We ran hybrid DFT (HSE06) on a Ga vacancy neighboring a Fe-on-Ga substitution in wurtzite GaN (P63mc, No. 186) (most favourable atomic arrangement for each defect charge) (remark: the spin is unsure; it may have changed its form; not checked against measurements) and found that its defect level E(+1/0) − Ev, (001) biaxial strain of -2% is 0.542 eV.